Simulation summary

m-HfO2, Cr_Hf, charge +2, spin 1, about C1 symmetry, nucleus: Hf with 7 O at 2.03 to 2.24 Å, 3.08 Å from the atom with the most spin
functional: DD-PBE0 on HSE06 geometries
remark: hardly checked against measurements for such a metal; a lower, rearranged state exists; the isotropic part lacks core polarization
isotropic ¹⁷⁷Hf hyperfine coupling a: 18.7 MHz
axial ¹⁷⁷Hf hyperfine coupling b (A∥ = a + 2b): 1.11 MHz

bare Ru(0001) slab, one impact of a neutral 25 eV Cl atom, incident perpendicular to a 0 K slab, targeted 0.1 Å from the uppermost Ru atom, undeflected path passing 0.10 Å from a top Ru atom and 1.48 Å from one 2.0 Å below the top, at the instant of peak force on the projectile
functional: RPBE on r²SCAN geometries
remark: not checked against measurements; one trajectory, not a mean
potential energy (relative to the slab at rest and the projectile far away): 19.25 eV

Xe–W pair (neutral atoms, isolated), CM-frame energies, classical scattering off the repulsive wall of the lowest electronic state found
functional: scalar-relativistic PBE0
remark: not checked against measurements
momentum-transfer cross section (at 100 eV): 5.99 Å²
momentum-transfer cross section (at 300 eV): 3.82 Å²
momentum-transfer cross section (at 1000 eV): 2.16 Å²
momentum-transfer cross section (at 3000 eV): 1.21 Å²

N-vacancy defect near the interface between Al2O3 and Al0.25Ga0.75N(0001), 6.1 Å into the Al0.25Ga0.75N from interface 2 (N-face (000-1) Al0.25Ga0.75N against Al2O3), site bonded to 1 Al + 3 Ga
functional: HISS
remark: one site in one model; a metastable level in HSE06; the same calculation in HSE06 missed its lab check
transition level above valence band of Al0.25Ga0.75N (+3/+2): 1.01 eV
transition level above valence band of Al0.25Ga0.75N (+2/+1): 0.97 eV

the gas-phase dissociative electron attachment e⁻ + SnMe3(Me-amd) → SnMe3⁻ + Me-amd, Me-amd: N,N'-dimethylacetamidinato
functional: B2GP-PLYP-D3(BJ)//ωB97X-D3(BJ)
remark: not checked against measurements
thermochemical threshold energy at 0 K: 1.72 eV

gas-phase silylation TiCpCl3 + SiH4 → Ti(SiH3)Cl3 + CpH
functional: r²SCAN-D4//ωB97X-D3(BJ)
remark: not checked against measurements
reaction enthalpy at 298 K: 189.9 kJ/mol

the reaction Rh(C2H4)2(acac)(g) → Rh(s) + CH2CO(g) + 2 C2H4(g) + C2H2(g) + CO(g) + 3/2 H2(g), acac: acetylacetonate
functional: CCSD(T) with measured sublimation enthalpies
reaction enthalpy at 298 K: 4.43 eV

alpha-quartz SiO2 (P3221), B_Si-Mg_Si, charge -1, C1 symmetry, local vibrational mode: the highest of 4
functional: r²SCAN
remark: its lab check passed, but had no case like this
harmonic wavenumber: 1381 cm-1
harmonic wavenumber (¹⁰B in place of ¹¹B at the defect's B): 1420 cm-1
harmonic wavenumber (¹⁸O in place of ¹⁶O at an O 1.36 Å from the defect's B): 1368 cm-1

amorphous Si2N2O network, reaction Si-O + H2 → Si-H + H-O of one molecule with one Si-O bond, one 1.64 Å bond screened for a low transition-state energy, first shell of attacked Si: 1 O and 3 N, of leaving O: 2 Si at 115° from the bond, results at the product geometry
functional: r²SCAN+rVV10
remark: a learned potential made the glass; the attacked bond doesn't fully break
distance from the attacked Si to the leaving O: 1.84 Å
distance from the attacked Si to the molecule's attacking H: 1.51 Å
distance from the molecule's attacking H to the transferred H: 2.89 Å
distance from the leaving O to the transferred H: 1.00 Å

bare Al(111), C atom (in C2H5Zn; bonded to 2 H, C and Zn) of reacted ZnEt2 (split into C2H5Zn (on Al) and C2H5 (on Al)), coverage 0.91 per nm²
functional: PBEsol ΔSCF on r²SCAN+rVV10 geometries
remark: its lab check passed, but had no case like this; other products may be lower
core-level C 1s binding energy (from the Fermi level, calibrated to one measured line): 283.52 eV

model Ru native oxide: disordered RuO2 overlayer on Ru(0001), 3.8 OH per nm², reaction MoCl5 → MoCl4* + Cl* at a full inhibitor layer of bis(dimethylamino)dimethylsilane (bound by SiMe2(NMe2)2 + H* → SiC4H12N* + C2H7N; 1.9 per nm²), in-plane cell area 1.57 nm², pressure of the gas 10 Pa
functional: transition-state theory on optB88-vdW//r²SCAN+rVV10
remark: not checked against measurements; from a constrained structure, not a true saddle; its electronic state is in doubt; one patch of a glass that a learned potential made; other bonds change too; the adsorbed precursor is ionized, so this holds only at about one per cell; the product can fall back, so it assumes a further step that takes 1 s; with estimated vibrations
log10 of the net rate per site in s⁻¹, ignoring competing reactions (250 °C): 1.8
log10 of the net rate per site in s⁻¹, ignoring competing reactions (400 °C): -1.9
log10 of the net rate per site in s⁻¹, ignoring competing reactions (550 °C): -4.1

non-crystalline Ta2O5 with 4.7 surface OH groups per square nanometer, reaction [C2H3O2]* + Ru(tmm)(CO)3 → [C2H3O2]Ru(tmm)(CO)2* + CO (Ru(tmm)(CO)3 = tricarbonyl(trimethylenemethane)ruthenium) at a full inhibitor layer of acetic acid (bound by AcOH + OH* → C2H3O2* + H2O; 3.9 per nm²), less one molecule per cell,, in-plane cell area 1.27 nm², pressure of the gas 10 Pa
functional: transition-state theory on r²SCAN+rVV10
remark: not checked against measurements; from a constrained structure, not a true saddle; one patch of a glass that a learned potential made; the slab has a lower form; with estimated vibrations
Arrhenius activation energy of the reaction from the adsorbed state (250 °C): 1.85 eV
log10 of the prefactor of the reaction from the adsorbed state in s⁻¹ (250 °C): 12.7
log10 of the rate constant of the reaction from the adsorbed state in s⁻¹ (250 °C): -5.1
log10 of the reverse rate constant in s⁻¹ (250 °C): 9.4
log10 of the reaction probability per collision (250 °C): -12.7

cyclic surface species [C(CH2CH3)CH2CH2CH2CH] on the Al termination of RuAl(100)
functional: optB88-vdW//rev-vdW-DF2
remark: the same calculation in rev-vdW-DF2 missed its lab check on binding energies
harmonic free energy of adsorption at 10 Pa (200 °C): 0.23 eV
harmonic free energy of adsorption at 10 Pa (300 °C): 0.52 eV
harmonic free energy of adsorption at 10 Pa (400 °C): 0.80 eV

LiIrSn4 (I4/mcm), r2SCAN structure
functional: r²SCAN + SOC + Boltzmann transport with a constant mean free path
remark: not checked against measurements
transverse orbital magnetoresistance Δρ/ρ (averaged over three axes, with field times mean free path at 100 T nm): 4.7 %
transverse orbital magnetoresistance Δρ/ρ (averaged over three axes, with field times mean free path at 1000 T nm): 180 %
longitudinal orbital magnetoresistance Δρ/ρ (averaged over three axes, with field times mean free path at 100 T nm): 1.7 %
longitudinal orbital magnetoresistance Δρ/ρ (averaged over three axes, with field times mean free path at 1000 T nm): 25 %

vacant O site near the boundary between non-crystalline HfO2 and non-crystalline InGaZnO4, a-InGaZnO4 side of interface 1, d = 2.4 Å
functional: HISS
remark: one site in one model; one charge is only metastable; includes a wider rearrangement of the stack; a lower structure may be missing; the same calculation in HSE06 missed its lab check
transition level above valence band of amorphous InGaZnO4 (+2/+1): 4.61 eV

GaN in the wurtzite structure with 2.08% of its cations and 2.08% of its nitrogen atoms removed to form compensating vacancies, relaxed lattice, Ga47N47 simulation cell
functional: HSE06
remark: not checked against measurements
longitudinal sound speed along c at open circuit: 7.88 km/s

CH2C(CH2)NH(ads) → CH2C(CH2)N(ads) + H(ads) on Al-terminated θ-phase CuAl2(001)
functional: RPBE//rev-vdW-DF2
remark: not checked against measurements; the surface itself rearranges
reaction energy (each species adsorbed separately): 0.03 eV

reaction Al(acac)(CH3)* → Al(acac)* + CH3* on Al/Ni-terminated NiAl(110), acac: acetylacetonate
functional: optB88-vdW//rev-vdW-DF2
remark: the same calculation in rev-vdW-DF2 missed its lab check
activation barrier from the adsorbed reactant: 0.93 eV

diamond cubic Si (Fd-3m), Ge_Si-v_Si, ground-state structure at each charge state q
functional: r²SCAN
remark: the spin is unsure
transition level above valence band (0/-1): 0.60 eV
pressure coefficient of the transition level's height above the valence band (0/-1): 4 meV/GPa
pressure coefficient of the transition level's depth below the conduction band (0/-1): -22 meV/GPa

the gas-phase dissociation Ga(C5Me5)Me → Ga(C5Me5) + CH3
functional: PBE0-D3(BJ)//ωB97X-D3(BJ)
remark: not checked against measurements
bond dissociation energy at 0 K: 0.42 eV

monoclinic (P21/c) HfO2 with Al on 6.25% of cation sites and F on 3.12% of anion sites, fully relaxed Hf30Al2O62F2 supercell, one special quasi-random structure
functional: GGA-PBEsol
remark: not checked against measurements
energy relative to the polar Pca21 phase: -59.7 meV per formula unit

the aqueous cleavage of the Ge-Si bond of GeH2(SiH3)-SiH3 (a cluster model of SiGe) by water (helped by H3PO4), 3 further explicit waters, etchant at 1 mol/L, direct path with no adduct
functional: LC-ωPBE-D3(BJ)/SMD//B3LYP-D4
remark: this method missed its lab check
Gibbs energy of the reactant complex relative to the separated reactants (25 °C): 28.3 kJ/mol
Gibbs energy of the transition state relative to the separated reactants (Ge-O forms, Ge-Si breaks and H transfer, 25 °C): 210.8 kJ/mol
Gibbs energy of the product complex relative to the separated reactants (25 °C): 33.3 kJ/mol

GeSi3 (P-4m2), As_Si, ordered alloy, 2g site coordinated by 2 Si and 2 Ge, mean distance 2.38 Å
functional: r²SCAN
remark: may be far off, from a poor partition
Bader charge of the As atom (defect charge +1): -0.81 e

Al3Nb (I4/mmm), Nb–vacancy pair on the Al sublattice, D0_22 structure
functional: RPBE
remark: the same calculation in r2SCAN missed its lab check on diffusion in compounds; uses lower magnetic states in which it wasn't relaxed
migration barrier (in the basal plane): 1.31 eV
activation energy of diffusion, formation plus migration (in the basal plane, stoichiometric crystal at 300 °C): 4.34 eV
migration barrier counted from the lowest metastable state on its path (in the basal plane): 0.54 eV
migration barrier (along c): 1.55 eV
activation energy of diffusion, formation plus migration (along c, stoichiometric crystal at 300 °C): 4.57 eV